DFT results

AlNaS2 (space group I-4m2) by OFR2 → hole conductivity effective mass (directional harmonic mean) 0.993 mₑ
SrGa2O4 (space group P21) by GAM (remark: doubtful) → hole conductivity effective mass (directional harmonic mean) 3.158 mₑ